{"formula": "ScSrPO", "sg": "No. 26", "xc": "DFT (LDA)", "reciprocal of the direction-averaged inverse hole effective mass [m0]": 0.424}
{"formula": "ZnMgGe₂As₄", "sg": "No. 7", "xc": "r2SCAN+rVV10", "reciprocal of the direction-averaged inverse hole effective mass [m0]": 0.179, "mixing energy relative to ZnGeAs₂ and MgGeAs₂ in the Pna21 structure [meV per atom]": 8.787}
{"formula": "SnGeSi₂O₈", "sg": "No. 35", "xc": "mTASK", "reciprocal of the direction-averaged inverse hole effective mass [m0]": 1.393}
{"formula": "Zn₂Mg₂CsAs₃", "sg": "No. 47", "xc": "DFT (r2SCAN)", "reciprocal of the direction-averaged inverse hole effective mass [m0]": 0.314}
{"formula": "ordered Al₀.₂₅Ga₀.₇₅S", "sg": "No. 5", "xc": "DFT-PBEsol", "reciprocal of the direction-averaged inverse hole effective mass [m0]": 0.554}
{"formula": "NbRbK₂O₄", "sg": "No. 82", "xc": "MVS", "remark": "doubtful", "reciprocal of the direction-averaged inverse hole effective mass [m0]": 4.461}
{"formula": "Ag2InBSe4", "sg": "I-4", "xc": "TASK", "reciprocal of the direction-averaged inverse hole effective mass [m0]": 0.728}
{"formula": "ReAlSn", "sg": "I4mm", "xc": "TASK", "remark": "doubtful", "reciprocal of the direction-averaged inverse hole effective mass [m0]": 0.592}
{"formula": "VAl₃O₄Cl₄", "sg": "No. 42", "xc": "r2SCAN+D3(BJ)-ATM", "remark": "doubtful", "reciprocal of the direction-averaged inverse hole effective mass [m0]": 4.311}
{"formula": "PbTiBa₂O₆", "sg": "No. 38", "xc": "DFT (r2SCAN)", "remark": "doubtful", "reciprocal of the direction-averaged inverse hole effective mass [m0]": 0.923}
{"formula": "AgYSrSe₃", "sg": "No. 63", "xc": "HISS", "reciprocal of the direction-averaged inverse hole effective mass [m0]": 0.461}
{"formula": "Zn₂HgPbS₄", "sg": "No. 160", "xc": "DFT (r2SCAN)", "reciprocal of the direction-averaged inverse hole effective mass [m0]": 0.563}
{"formula": "Cu2MgSiSe2Te2", "sg": "C2", "xc": "DFT-PBEsol", "reciprocal of the direction-averaged inverse hole effective mass [m0]": 0.274}
{"formula": "PbSn2ZnS4", "sg": "Cm", "xc": "DFT (r2SCAN)", "reciprocal of the direction-averaged inverse hole effective mass [m0]": 0.628}
{"formula": "Li₂CsSb", "sg": "No. 166", "xc": "DFT-PBEsol", "reciprocal of the direction-averaged inverse hole effective mass [m0]": 0.308, "arithmetic mean of the Voigt and Reuss shear moduli [GPa]": 12.16, "aggregate Young's modulus Y (VRH) [GPa]": 29.50, "C11 [GPa]": 56.04, "C12 [GPa]": 8.54}
{"formula": "Fr₂AsCl₅", "sg": "No. 107", "xc": "TASK", "remark": "doubtful", "reciprocal of the direction-averaged inverse hole effective mass [m0]": 3.799}
{"formula": "Na₃IF₂", "sg": "No. 164", "xc": "DFT-PBEsol", "remark": "doubtful", "reciprocal of the direction-averaged inverse hole effective mass [m0]": 0.498}
{"formula": "ordered Mo₀.₅W₀.₅O₃", "sg": "No. 2", "xc": "DFT (r2SCAN)", "reciprocal of the direction-averaged inverse hole effective mass [m0]": 3.348, "arithmetic mean of the Voigt and Reuss shear moduli [GPa]": 41.80, "aggregate Young's modulus Y (VRH) [GPa]": 94.55, "maximum zone-centre vibrational frequency of the computational cell [1/cm]": 1047, "mixing energy relative to WO₃ and MoO₃ in the P21/c structure [meV per atom]": 5.905, "Poisson's ratio (Voigt–Reuss–Hill average)": 0.131}
{"formula": "Mg3InAlS6", "sg": "R3m", "xc": "r2SCAN+D3(BJ)", "reciprocal of the direction-averaged inverse hole effective mass [m0]": 0.829}
{"formula": "Pb₂HfGeO₈", "sg": "No. 35", "xc": "mBJ", "reciprocal of the direction-averaged inverse hole effective mass [m0]": 2.422}
{"formula": "AuCs₂I", "sg": "No. 160", "xc": "DFT (r2SCAN)", "remark": "doubtful", "reciprocal of the direction-averaged inverse hole effective mass [m0]": 3.688}
{"formula": "MgK₂GeS₄", "sg": "No. 121", "xc": "TM", "remark": "doubtful", "reciprocal of the direction-averaged inverse hole effective mass [m0]": 1.042}
{"formula": "BiNa₅F₈", "sg": "No. 12", "xc": "DFT (r2SCAN)", "remark": "doubtful", "reciprocal of the direction-averaged inverse hole effective mass [m0]": 5.463}
{"formula": "TiSrBr₆", "sg": "No. 166", "xc": "DFT-PBEsol", "remark": "doubtful", "reciprocal of the direction-averaged inverse hole effective mass [m0]": 3.290}